formula  case  theory  remark  ¹⁷⁷Hf Fermi contact hyperfine interaction [MHz]  ¹⁷⁷Hf dipolar HFC A$_{dip}$ (A∥ = A$_{iso}$ + 2A_dip) [MHz]
monoclinic HfO$_{2}$  defect pair of an aluminum atom occupying a hafnium lattice site and a nitrogen atom occupying an oxygen lattice site, charge +1, spin 1/2, on the O site with 3 Hf at a mean 2.08 Å, about C1 symmetry, nucleus: Hf with 6 O at 2.06 to 2.24 Å and 1 N at 2.14 Å, 2.14 Å from the atom with the most spin  PBEsol on HSE06 geometries  this charge is never the stable one; the isotropic part lacks core polarization  -11.0  -0.59